According to DFT-r2SCAN, tetragonal Sn₂Cu₂Sr [I4/mmm] has a field gradient Vzz (Sr) of 0.48 ×10²¹ V/m², a field gradient's asymmetry (Sr) of 0.00, a quadrupole coupling size (Sr) of 3.51 MHz, a highest NQR line (Sr) of 0.585 MHz, a field gradient Vzz (Cu) of -0.66 ×10²¹ V/m² and a field gradient's asymmetry (Cu) of 0.00.
According to DFT-r2SCAN, monoclinic Ni₄Zr₂HfP₄ [Pm] has a field gradient Vzz (Hf) of -7.91 ×10²¹ V/m², a field gradient's asymmetry (Hf) of 0.25, a quadrupole coupling size (Hf) of 645 MHz and a highest NQR line (Hf) of 137 MHz.
At the DFT-r2SCAN level, tetragonal FeMgP [P4/nmm] shows a field gradient Vzz (Mg) of -1.03 ×10²¹ V/m², a field gradient's asymmetry (Mg) of 0.00, a quadrupole coupling size (Mg) of 4.98 MHz, a highest NQR line (Mg) of 1.49 MHz, a field gradient Vzz (Fe) of -0.89 ×10²¹ V/m² and a field gradient's asymmetry (Fe) of 0.00.
According to r²SCAN+U, Ca2FeTeO6 [P-1] has a field gradient Vzz (Ca) of -2.83 ×10²¹ V/m², a field gradient's asymmetry (Ca) of 0.58, a quadrupole coupling size (Ca) of 2.79 MHz, a highest NQR line (Ca) of 0.577 MHz, a field gradient Vzz (Fe) of 15.1 ×10²¹ V/m² and a field gradient's asymmetry (Fe) of 0.10.